DFT results

| Formula | Space group | Functional | Result |
|---|---|---|---|
| LaCu | Pnma | r²SCAN | theoretical density 6.84 g/cm³; energy above the convex hull of competing phases -17 meV/atom; cohesive energy 4.08 eV/atom; density of states at the Fermi energy 0.60 per eV per atom |
| SrB2O3F2 | P212121 | G0W0 with the Bethe-Salpeter equation (from r2SCAN) | G0W0-BSE energy of the first direct exciton 10.52 eV; calculated electron–hole binding energy counted in the optical gap E_opt 0.88 eV |